First-principles data

Pt$_{2}$TiSc (P$\bar{1}$, #2); r²SCAN; crystallographic density D$_{x}$: 11.70 g/cc; formation energy with respect to competing phases: 4 meV per atom; cohesive energy (E$_{coh}$): 6.18 eV atom⁻¹; N(E$_{F}$): 0.56 per eV per atom
Ga$_{3}$InSb$_{4}$ (C2, #5); r2SCAN+rVV10; crystallographic density D$_{x}$: 5.64 g/cc; formation energy with respect to competing phases: 6 meV per atom; cohesive energy (E$_{coh}$): 3.06 eV atom⁻¹
Ag5Au3Si2 (P4/mmm); r²SCAN; crystallographic density D$_{x}$: 11.36 g/cc; formation energy with respect to competing phases: 171 meV per atom; cohesive energy (E$_{coh}$): 3.28 eV atom⁻¹; N(E$_{F}$): 0.35 per eV per atom
NbLaS$_{4}$ (C2/c, #15); r2SCAN+rVV10; crystallographic density D$_{x}$: 4.28 g/cc; formation energy with respect to competing phases: 89 meV per atom; cohesive energy (E$_{coh}$): 5.50 eV atom⁻¹
Hf6Zr2C (P21/m); r²SCAN; crystallographic density D$_{x}$: 11.33 g/cc; formation energy with respect to competing phases: 27 meV per atom; cohesive energy (E$_{coh}$): 6.59 eV atom⁻¹; N(E$_{F}$): 0.58 per eV per atom
Mo$_{2}$HfO$_{5}$ (C2/c, #15); r²SCAN; crystallographic density D$_{x}$: 8.25 g/cc; formation energy with respect to competing phases: 57 meV per atom; cohesive energy (E$_{coh}$): 6.53 eV atom⁻¹; N(E$_{F}$): 0.05 per eV per atom
CuCrF8 (P-1); r2SCAN+U+rVV10; crystallographic density D$_{x}$: 3.53 g/cc; formation energy with respect to competing phases: 13 meV per atom
ZrO$_{2}$ (P2$_{1}$/m, #11); r2SCAN+rVV10; crystallographic density D$_{x}$: 5.83 g/cc; cohesive energy (E$_{coh}$): 7.67 eV atom⁻¹ [expt.: ZrO2 (monoclinic, P21/c): cohesive energy 7.63 eV per atom (atomization enthalpy at 298 K, thermochemical cycle); ZrO2 (phase not stated): density 5.68 g/cm³ (powder, 298 K)]